1. tetragonal BaRh$_2$Sb$_2$ [P4/nmm, No. 129]: DFT (r2SCAN) density of states at the Fermi energy 0.66 per eV per atom
2. monoclinic Ag$_2$SiS$_3$ [P2$_1$/c, No. 14]: DFT (r2SCAN) stiffness coefficient c$_{46}$ 1.6 GPa